Calculated properties

At the r2SCAN meta-GGA level, Sr$_2$Pd$_4$In$_3$Bi in P$\bar{4}$m2 shows a volume-normalised absorption cross-section of a small spherical particle in water over 400–700 nm of 36 μm²/μm³ and a volume-normalised absorption cross-section of a small spherical particle in water over 700–1350 nm of 3.4 μm²/μm³.

At the r2SCAN meta-GGA level, La$_2$CuS$_4$ in P2$_1$/m shows a volume-normalised absorption cross-section of a small spherical particle in water over 400–700 nm of 7.5 μm²/μm³ and a volume-normalised absorption cross-section of a small spherical particle in water over 700–1350 nm of 9.2 μm²/μm³.

At the r²SCAN+rVV10 level, Au2InAlSe4 in I-4 shows a volume-normalised absorption cross-section of a small spherical particle in water over 400–700 nm of 8.5 μm²/μm³ and a volume-normalised absorption cross-section of a small spherical particle in water over 700–1350 nm of 2.1 μm²/μm³.

According to r2SCAN meta-GGA, ScHf4N5 in I4/m has a volume-normalised absorption cross-section of a small spherical particle in water over 400–700 nm of 69 μm²/μm³ and a volume-normalised absorption cross-section of a small spherical particle in water over 700–1350 nm of 0.75 μm²/μm³.

At the r2SCAN meta-GGA level, La3Rh2Pd2Ge4 in Immm shows a volume-normalised absorption cross-section of a small spherical particle in water over 400–700 nm of 17 μm²/μm³ and a volume-normalised absorption cross-section of a small spherical particle in water over 700–1350 nm of 6.5 μm²/μm³.

According to r2SCAN meta-GGA, Cu$_4$Au$_3$Al in Immm has a volume-normalised absorption cross-section of a small spherical particle in water over 400–700 nm of 25 μm²/μm³ and a volume-normalised absorption cross-section of a small spherical particle in water over 700–1350 nm of 1.5 μm²/μm³.

At the r2SCAN meta-GGA level, LaYNiCu in F$\bar{4}$3m shows a volume-normalised absorption cross-section of a small spherical particle in water over 400–700 nm of 19 μm²/μm³ and a volume-normalised absorption cross-section of a small spherical particle in water over 700–1350 nm of 8.8 μm²/μm³.

According to r2SCAN meta-GGA, Rh$_3$Zn$_7$ in C2/m has a volume-normalised absorption cross-section of a small spherical particle in water over 400–700 nm of 20 μm²/μm³ and a volume-normalised absorption cross-section of a small spherical particle in water over 700–1350 nm of 5.8 μm²/μm³.

According to r2SCAN meta-GGA, MgAg$_6$Zn$_8$ in R$\bar{3}$ has a volume-normalised absorption cross-section of a small spherical particle in water over 400–700 nm of 12 μm²/μm³ and a volume-normalised absorption cross-section of a small spherical particle in water over 700–1350 nm of 2.0 μm²/μm³.

At the r2SCAN meta-GGA level, BaPt$_2$Al$_9$ in I4$_1$/amd shows a volume-normalised absorption cross-section of a small spherical particle in water over 400–700 nm of 11 μm²/μm³ and a volume-normalised absorption cross-section of a small spherical particle in water over 700–1350 nm of 3.2 μm²/μm³.

At the r2SCAN meta-GGA level, Sc$_3$S$_2$ in R$\bar{3}$c shows a volume-normalised absorption cross-section of a small spherical particle in water over 400–700 nm of 23 μm²/μm³ and a volume-normalised absorption cross-section of a small spherical particle in water over 700–1350 nm of 7.4 μm²/μm³.

According to r2SCAN meta-GGA, CaAu$_3$Sn$_2$ in C2/m has a volume-normalised absorption cross-section of a small spherical particle in water over 400–700 nm of 15 μm²/μm³ and a volume-normalised absorption cross-section of a small spherical particle in water over 700–1350 nm of 4.0 μm²/μm³.

According to r2SCAN meta-GGA, Zr$_6$NiSb$_2$ in P$\bar{6}$2m has a volume-normalised absorption cross-section of a small spherical particle in water over 400–700 nm of 15 μm²/μm³ and a volume-normalised absorption cross-section of a small spherical particle in water over 700–1350 nm of 4.8 μm²/μm³.

At the r2SCAN meta-GGA level, Mg5CuAu6 in Immm shows a volume-normalised absorption cross-section of a small spherical particle in water over 400–700 nm of 11 μm²/μm³ and a volume-normalised absorption cross-section of a small spherical particle in water over 700–1350 nm of 2.3 μm²/μm³.

At the r2SCAN meta-GGA level, Mg$_3$RhCu$_2$ in P4/mmm shows a volume-normalised absorption cross-section of a small spherical particle in water over 400–700 nm of 22 μm²/μm³ and a volume-normalised absorption cross-section of a small spherical particle in water over 700–1350 nm of 2.9 μm²/μm³.

At the r2SCAN meta-GGA level, CaZnIn$_2$ in Cmcm shows a volume-normalised absorption cross-section of a small spherical particle in water over 400–700 nm of 10 μm²/μm³ and a volume-normalised absorption cross-section of a small spherical particle in water over 700–1350 nm of 4.0 μm²/μm³.

According to r2SCAN meta-GGA, ZrNbNi in P2$_1$/m has a volume-normalised absorption cross-section of a small spherical particle in water over 400–700 nm of 13 μm²/μm³ and a volume-normalised absorption cross-section of a small spherical particle in water over 700–1350 nm of 3.4 μm²/μm³.

At the r2SCAN meta-GGA level, ScAuGa in P$\bar{6}$2m shows a volume-normalised absorption cross-section of a small spherical particle in water over 400–700 nm of 13 μm²/μm³ and a volume-normalised absorption cross-section of a small spherical particle in water over 700–1350 nm of 3.1 μm²/μm³.

At the r2SCAN meta-GGA level, LaAuIn$_6$ in P4/mmm shows a volume-normalised absorption cross-section of a small spherical particle in water over 400–700 nm of 11 μm²/μm³ and a volume-normalised absorption cross-section of a small spherical particle in water over 700–1350 nm of 4.0 μm²/μm³.

According to r2SCAN meta-GGA, La$_2$Ag$_3$Al$_4$Sn in P$\bar{4}$m2 has a volume-normalised absorption cross-section of a small spherical particle in water over 400–700 nm of 15 μm²/μm³ and a volume-normalised absorption cross-section of a small spherical particle in water over 700–1350 nm of 6.0 μm²/μm³.

At the r2SCAN meta-GGA level, SrAg5Sn2 in Immm shows a volume-normalised absorption cross-section of a small spherical particle in water over 400–700 nm of 27 μm²/μm³ and a volume-normalised absorption cross-section of a small spherical particle in water over 700–1350 nm of 5.6 μm²/μm³.

At the r²SCAN+rVV10 level, CaYbAsBr in R3m shows a volume-normalised absorption cross-section of a small spherical particle in water over 400–700 nm of 6.8 μm²/μm³ and a volume-normalised absorption cross-section of a small spherical particle in water over 700–1350 nm of 4.6 μm²/μm³.

At the r2SCAN meta-GGA level, CaAgZn$_4$ in F$\bar{4}$3m shows a volume-normalised absorption cross-section of a small spherical particle in water over 400–700 nm of 12 μm²/μm³ and a volume-normalised absorption cross-section of a small spherical particle in water over 700–1350 nm of 3.5 μm²/μm³.

According to r2SCAN meta-GGA, RhZn$_5$ in P$\bar{6}$2m has a volume-normalised absorption cross-section of a small spherical particle in water over 400–700 nm of 18 μm²/μm³ and a volume-normalised absorption cross-section of a small spherical particle in water over 700–1350 nm of 4.0 μm²/μm³.